{"compound": "monoclinic HfO2(-111) fluorinated to 18.3 F atoms/nm²", "system": "surface Hf atom (bonded to 4 F and 4 O; 2.2 Å below the adsorbate-free surface's top heavy atom; one of 2 alike) beside reacted SF4 (split into F3S (with no bond to the surface) and F (on Hf)), adsorbed at an areal density of 0.76/nm²", "method": "HSE06 ΔSCF on r²SCAN+rVV10 geometries", "remark": "its lab check passed, but had no case like this; the surface is metastable, as it has a lower form; its calibration, in a metal, may not carry over; other products may be lower; less sure for a transition metal in a compound", "Hf 4f7/2 binding energy (referenced to the vacuum level of the adsorbate-free surface, calibrated to one measured line) [eV]": 24.90}